Computed values

cubic Laves phase Ir₂Ca was studied in PET-OMAD-S (machine-learned potential), where its formation energy equals -0.41 eV per atom.
As measured, MgSe (Fm-3m) has a formation enthalpy of -272 kJ/mol (NaCl type (B1), 298 K). Within PBE, rock salt MgSe is found to have a formation energy of -1.24 eV per atom.
Within r2SCAN, ZrHfCN (P-6m2, #187) (4 + 4 superlattice) (remark: doubtful: it includes the strain energy of another functional's geometry) is found to have a formation energy of -1.41 eV per atom.
AlTi₂C MAX phase was studied in RPBE (remark: doubtful: it includes the strain energy of another functional's geometry), where its formation energy equals -0.72 eV per atom.
Within MACE-MPA-0 (machine-learned potential), K4Cl2IBr (P2/c) (2 + 2 superlattice) is found to have a formation energy of -1.90 eV per atom.
Within MACE-MPA-0 (machine-learned potential), Mg2Cu4SnSi (P-6m2) (1 + 1 superlattice) is found to have a formation energy of -0.06 eV per atom.
NbTa₂N₃ (P-6, #174) was studied in PBEsol, where its formation energy equals -1.39 eV per atom.
ordered Al₀.₅Ga₀.₅P₀.₅As₀.₅ (P3m1, #156) (3 + 3 superlattice) was studied in LDA (remark: doubtful: it includes the strain energy of another functional's geometry), where its formation energy equals -0.44 eV per atom.
Nb₂VTaC₂N₂ (Pm, #6) (1 + 1 superlattice) was studied in PBEsol, where its formation energy equals -0.78 eV per atom.
Within PBEsol, Hf₂PbBaO₆ (P4/mmm, #123) is found to have a formation energy of -3.08 eV per atom.
2H-CuInO2 (P63/mmc) was studied in MACE-MPA-0 (machine-learned potential), where its formation energy equals -1.28 eV per atom.
Within optB88-vdW, TiNb₂CN₂ (Pm, #6) (remark: doubtful: it includes the strain energy of another functional's geometry) is found to have a formation energy of -1.02 eV per atom.
SnPdTe₂ (P2₁/m, #11) was studied in PET-OMAD-S (machine-learned potential), where its formation energy equals -0.24 eV per atom.
Lu₂PBi (R-3m, #166) was studied in PBE, where its formation energy equals -1.12 eV per atom.
NbHfSi₂C₄ (P3m1, #156) (1 + 1 superlattice) was studied in LDA (remark: doubtful: it includes the strain energy of another functional's geometry), where its formation energy equals 0.07 eV per atom.
Within SevenNet-0 (machine-learned potential), SnC (P6₃mc, #186) is found to have a formation energy of 0.74 eV per atom.